Simulation summary

GGA-PBE predicts that ZrPbSi3Ge5 (Imm2) (remark: doubtful: it includes the strain energy of another functional's geometry) has a mixing energy relative to Pb2Si3Ge5 and Zr2Si3Ge5 in the I-4m2 structure of 2.354 meV/atom.